Calculated properties

| crystal | symmetry | system | method | result |
|---|---|---|---|---|
| orthorhombic Ti4PdN2 | Cmcm, no. 63 | - | r2SCAN meta-GGA | colour CIELAB (L*) 76; colour CIELAB (a*) 2; colour CIELAB (b*) 2; colour CIELAB (C*) 3 |
| orthorhombic PuAmO3 | Pnma, no. 62 | - | r2SCAN+U | energy of formation -3.32 eV/atom |
| orthorhombic Ca3AlBi3 | Cmce, no. 64 | - | r2SCAN+rVV10 | field gradient Vzz (Al) -0.68 ×10²¹ V/m²; field gradient's asymmetry (Al) 0.17; quadrupole coupling size (Al) 2.41 MHz; highest NQR line (Al) 0.719 MHz |
| triclinic C14H9MnO7 | P-1, no. 2 | - | r2SCAN+rVV10 | energy above hull 307 meV/atom; cohesive energy 5.32 eV/atom; density 1.67 g/cm³ |
| tetragonal Ba2Mn2OSe2F2 | I4/mmm, no. 139 | - | r2SCAN meta-GGA | field gradient Vzz (Ba) 0.39 ×10²¹ V/m²; field gradient's asymmetry (Ba) 0.00; quadrupole coupling size (Ba) 2.22 MHz; highest NQR line (Ba) 1.11 MHz; field gradient Vzz (Mn) -6.79 ×10²¹ V/m²; field gradient's asymmetry (Mn) 0.12 |
| tetragonal Ti2Ir9Zn | P4/mmm, no. 123 | - | r2SCAN meta-GGA | mean Bader charge (Ti) 1.64 e; mean Bader charge (Ir) -0.44 e; mean Bader charge (Zn) 0.71 e |
| rhombohedral LaPd4Ga2Al | R-3m, no. 166 | - | r2SCAN meta-GGA | interband ε2 (3 eV) 6.7; interband ε2 (5 eV) 6.1 |
| tetragonal Fe4Rh5Cu | P4/mmm, no. 123 | - | r2SCAN meta-GGA | colour CIELAB (L*) 82; colour CIELAB (a*) 0.00; colour CIELAB (b*) 0.00; colour CIELAB (C*) 0.00 |
| tetragonal Sr5Au2O8 | I4/mmm, no. 139 | - | r2SCAN meta-GGA | distance to the next valence band 0.14 eV |
| monoclinic Hf4Pt3Au | Pm, no. 6 | - | r2SCAN meta-GGA | states at Fermi level with spin-orbit coupling 0.47 per eV per atom |
| RbTlCuCl4 | P21/m | - | r2SCAN+U+rVV10 | mean Bader charge (Rb) 0.86 e; mean Bader charge (Tl) 0.79 e; mean Bader charge (Cu) 0.94 e; mean Bader charge (Cl) -0.65 e |
| Y4AlSe2S | P2/m | - | r2SCAN meta-GGA | electrons per atom (filled shells, S 3p) 4.7; band centre from the Fermi level (filled shells, S 3p) -5.13 eV |
| orthorhombic La2Zn5Si | Cmcm, no. 63 | - | r2SCAN meta-GGA | volume 20.2 Å³/atom |
| cubic NaEuPd4 | F-43m, no. 216 | 151Eu nuclear gamma resonance (NGR) spectrum | r2SCAN meta-GGA | isomer shift against EuF3 (Eu) -6.3 mm/s; quadrupole coupling (Eu) 0.00 mm/s |
| orthorhombic GdPdAl | Pnma, no. 62 | - | r2SCAN meta-GGA | mean Bader basin volume (Gd) 18.2 Å³; mean Bader basin volume (Pd) 29.1 Å³; mean Bader basin volume (Al) 13.1 Å³ |
| tetragonal Sr4Pt3Bi8 | P-4m2, no. 115 | - | r2SCAN+rVV10 | reflectance (450 nm) 37 %; reflectance (550 nm) 53 %; reflectance (633 nm) 67 %; reflectance (650 nm) 68 % |